According to DFT (LDA), C$_5$H$_3$ClN$_2$O$_2$ [P1] (at 4 GPa) has a theoretical energy gap of 1.75 eV.

At the HSE06+BSE level, CoNaRb$_2$H$_6$ [P$\bar{3}$m1] shows an optical transition energy (median) of 6.935 eV.

According to DFT (PBEsol), Fe9Se10 [P-1] (remark: doubtful) has a net magnetic moment μ of 0.38 μ_B/atom.

At the optB88-vdW level, ZrWTi2Si4 [Pmmm] (remark: doubtful: it includes the strain energy of another functional's geometry) shows an E$_{form}$ of -0.24 eV/atom.

At the r²SCAN+rVV10 level, CoZrSi [Pnma] (-1.2% biaxial strain in the (010) plane) shows a density of states within about 0.4 eV of the Fermi energy of 0.654 states/eV per atom, a ΔE vs. the undeformed cell of 4.336 meV/atom and an average of the two in-plane principal stresses (tension taken as positive) of -4.070 GPa.

At the hybrid DFT (HSE06) level, Pt$_3$AuY$_2$ [P4mm] (on the lattice of Y2AuAg3) shows a theoretical energy gap of 0.00 eV.

According to DFT (LDA), ScNaTe$_2$ [P6$_3$/mmc] has an average volume per atom of 27.5 Å³ per atom.

According to MACE-MPA-0 (machine-learned potential), HgCdS$_2$ [P4/mmm] has an average volume per atom of 21.5 Å³ per atom.

At the r²SCAN-L level, VCrMnGe [F-43m] (-1.2% uniaxial strain along [110]) (remark: doubtful) shows a density of states within about 0.2 eV of the Fermi energy of 0.644 states/eV per atom, a mean Fermi speed of 2.160 10⁵ m/s, a spin polarisation near the Fermi level of -94.44 % and a largest on-site spin moment of 1.562 Bohr magnetons.

According to DFT (PBEsol), In$_3$P$_2$Sb [I4/mmm] has an average volume per atom of 22.9 Å³ per atom.

At the evGW0@r²SCAN level, NbY$_3$O$_7$ [Cmcm] (+2.4% biaxial strain in the (001) plane) shows a theoretical energy gap of 5.03 eV.

According to DFT (PBEsol), Lu2SnO [P4/nmm] has a density of states within about 0.2 eV of the Fermi energy of 0.174 states/eV per atom.